Computed values

ωB97X-D3(BJ) predicts that the metathesis reaction TaHF₄ + AlH₃ → TaH₂F₃ + AlH₂F in the gas phase has a R_Ta–F (reacting bond in reactant 1) of 1.85 Å, a first-reactant Mayer bond order for the Ta–F bond that undergoes reaction of 1.06, a Ta partial charge in the first reactant (Hirshfeld scheme) of 0.94 e, an internuclear distance of the reacting Al–H bond in the second reactant of 1.59 Å, a Mayer bond order (MBO) of the reactive Al–H bond in the second reactant of 0.95 and a Hirshfeld charge on Al in the second reactant of 0.49 e.

ωB97X-D3(BJ) gives the product complex for the gas-phase ligand-exchange reaction TaF₅ + Ga(CH₃)₃ → Ta(CH₃)F₄ + Ga(CH₃)₂F (singlet) a Ta-F bond length (bond that breaks during the reaction) of 2.09 Å, a Mayer bond order of the Ta–F bond broken in the reaction of 0.50, a Ga-C bond length (bond that breaks during the reaction) of 4.71 Å, a Mayer bond order of the Ga–C bond broken in the reaction of 0.00, a distance between the Ta and C atoms that become bonded in the reaction of 2.14 Å and a Mayer bond order of the Ta–C bond formed in the reaction of 1.11.